{"formula": "CuNiBa₂As₂", "sg": "No. 187", "xc": "DFT-r2SCAN", "optical absorption per unit volume of a small spherical particle in water between 400 and 700 nm [μm²/μm³]": 17, "optical absorption per unit volume of a small spherical particle in water between 700 and 1350 nm [μm²/μm³]": 10}
{"formula": "Ga₃Ge", "sg": "No. 225", "xc": "DFT-r2SCAN", "optical absorption per unit volume of a small spherical particle in water between 400 and 700 nm [μm²/μm³]": 1.7, "optical absorption per unit volume of a small spherical particle in water between 700 and 1350 nm [μm²/μm³]": 0.76}
{"formula": "Cu₂YGeSi", "sg": "No. 107", "xc": "DFT-r2SCAN", "optical absorption per unit volume of a small spherical particle in water between 400 and 700 nm [μm²/μm³]": 16, "optical absorption per unit volume of a small spherical particle in water between 700 and 1350 nm [μm²/μm³]": 5.9}
{"formula": "BiPd₆Hf", "sg": "No. 123", "xc": "DFT-r2SCAN", "optical absorption per unit volume of a small spherical particle in water between 400 and 700 nm [μm²/μm³]": 11, "optical absorption per unit volume of a small spherical particle in water between 700 and 1350 nm [μm²/μm³]": 3.9}
{"formula": "NiCaGe₂", "sg": "No. 71", "xc": "DFT-r2SCAN", "optical absorption per unit volume of a small spherical particle in water between 400 and 700 nm [μm²/μm³]": 17, "optical absorption per unit volume of a small spherical particle in water between 700 and 1350 nm [μm²/μm³]": 6.0}
{"formula": "Zr2TcPd", "sg": "Fm-3m", "xc": "DFT-r2SCAN", "optical absorption per unit volume of a small spherical particle in water between 400 and 700 nm [μm²/μm³]": 14, "optical absorption per unit volume of a small spherical particle in water between 700 and 1350 nm [μm²/μm³]": 4.4}
{"formula": "Al₅Ni", "sg": "No. 123", "xc": "DFT-r2SCAN", "optical absorption per unit volume of a small spherical particle in water between 400 and 700 nm [μm²/μm³]": 5.5, "optical absorption per unit volume of a small spherical particle in water between 700 and 1350 nm [μm²/μm³]": 1.7}
{"formula": "InPtTeO₆", "sg": "No. 102", "xc": "DFT-r2SCAN", "optical absorption per unit volume of a small spherical particle in water between 400 and 700 nm [μm²/μm³]": 11, "optical absorption per unit volume of a small spherical particle in water between 700 and 1350 nm [μm²/μm³]": 16}
{"formula": "SnPt₆Hf", "sg": "No. 123", "xc": "DFT-r2SCAN", "optical absorption per unit volume of a small spherical particle in water between 400 and 700 nm [μm²/μm³]": 8.6, "optical absorption per unit volume of a small spherical particle in water between 700 and 1350 nm [μm²/μm³]": 2.1}
{"formula": "InZnAg₆Sr₂", "sg": "No. 12", "xc": "DFT-r2SCAN", "optical absorption per unit volume of a small spherical particle in water between 400 and 700 nm [μm²/μm³]": 34, "optical absorption per unit volume of a small spherical particle in water between 700 and 1350 nm [μm²/μm³]": 4.0}
{"formula": "Ta2Pd3Pt2", "sg": "C2/m", "xc": "DFT-r2SCAN", "optical absorption per unit volume of a small spherical particle in water between 400 and 700 nm [μm²/μm³]": 7.4, "optical absorption per unit volume of a small spherical particle in water between 700 and 1350 nm [μm²/μm³]": 3.6}
{"formula": "IrTa₂Te₆", "sg": "No. 12", "xc": "r2SCAN+rVV10", "optical absorption per unit volume of a small spherical particle in water between 400 and 700 nm [μm²/μm³]": 13, "optical absorption per unit volume of a small spherical particle in water between 700 and 1350 nm [μm²/μm³]": 9.4}